Calculated properties

- orthorhombic nickel sulphate (space group Cmcm), ion: Li, by: interstitial, directions: 1: r2SCAN+U (on a learned potential's structures, which DFT didn't relax again where its forces were small, with any size correction from that potential's own relaxations) migration energy E_m of Li_i along the easiest route 1.769 eV
- pseudobrookite-type cobalt dititanate, ion: Li, by: interstitial, directions: 1: r2SCAN+U (on a learned potential's structures, which DFT didn't relax again where its forces were small, with any size correction from that potential's own relaxations) migration energy E_m of Li_i along the easiest route 0.488 eV